clean TiN(100), reaction [C4H9O3P]H* + RuO4 → [C4H9O3P]ORuO2(OH)* at a full inhibitor layer of butylphosphonic acid (bound by BuPO3H2 → PC4H10O3* + ½ H2; 5.6 per nm²), 1.78 nm² cell, gas at 10 Pa; transition-state theory on rev-vdW-DF2//r2SCAN+rVV10 (remark: not checked against measurements; an unconfirmed saddle; its electronic state is in doubt; the adsorbed precursor is ionized, so this holds only at about one per cell; with estimated vibrations); log10 of the net rate per site in s⁻¹, ignoring competing reactions (150 °C): -9.4; log10 of the net rate per site in s⁻¹, ignoring competing reactions (250 °C): -7.7; log10 of the net rate per site in s⁻¹, ignoring competing reactions (350 °C): -6.5
slab model of the orthorhombic Pca21 Hf0.5Zr0.5O2 (111) surface (free-standing, 5 cation layers), polar axis c, Hf and Zr in alternate planes, with 1 × (O added as a peroxide) on each face per 45 Å² cell; r2SCAN+rVV10 (remark: not checked against measurements; includes the effect of the field from its faces' net charge); excess stress per face along the cell's 7.14 Å edge (positive if tensile): 3.62 N/m; excess stress per face perpendicular to the cell's 7.14 Å edge (positive if tensile): 3.88 N/m; magnitude of the shear excess stress per face along the cell's 7.14 Å edge: 0.54 N/m